First-principles data

amorphous InGaZnO4 cooled from the melt at 270 K/ps, O atom (bonded to 3 Ga; 2.90 Å from the defect) at an O vacancy (charge 0; the missing O was bonded to 1 Ga and 2 Zn; nearest metals Ga at 1.5 Å, Zn at 1.7 Å, Zn at 1.9 Å, Ga at 2.7 Å and Ga at 2.7 Å) by r2SCAN (remark: not checked against measurements; a learned potential made the glass; includes a lasting rearrangement of the glass; with the core hole its sign may differ) -> initial-state O 1s binding-energy shift (relative to its element's mean in the defect-free film) 0.14 eV, initial-state O 1s binding-energy shift (relative to the same atom without the defect) 0.01 eV